- gas-phase reaction Hf(OiPr)4 → Hf(OiPr)3 + OiPr: PBE0-D3(BJ) (remark: not checked against measurements) BDE_298 477.4 kJ/mol, reaction entropy at a temperature of 298 K and a pressure of 1 bar 201 J/(mol K)
- bulk layered hexagonal (P63/mmc) AlN: one-shot HSE06 on r2SCAN+rVV10 orbitals and geometries (remark: not checked against measurements) relative energy (bulk P63mc wurtzite taken as zero) 227.3 meV per cation
- AlMe2Cl on the clean, unpassivated InAs(110) surface, coverage 0.64 per nm², intact: rev-vdW-DF2//r2SCAN+rVV10 (remark: the same calculation in r2SCAN+rVV10 missed its lab check; counts from the monomer, though the vapour can be largely dimers) adsorption energy E_ads (negative = exothermic) -1.36 eV
- H-transfer step CH3CH2OH(ad) + hfac(ad) → CH3CH2O(ad) + hfacH(ad) on the (111) facet of Cu, Hhfac: hexafluoroacetylacetone (enol), hfac: hexafluoroacetylacetonate: harmonic transition-state theory on optB88-vdW//rev-vdW-DF2 (remark: the same calculation in rev-vdW-DF2 missed its lab check on barriers; a lower minimum lies just before the saddle) lg(kf/s⁻¹) at 200 °C, site-normalised, unit coverages 8.6, lg(kf/s⁻¹) at 300 °C, site-normalised, unit coverages 9.0, lg(kf/s⁻¹) at 400 °C, site-normalised, unit coverages 9.3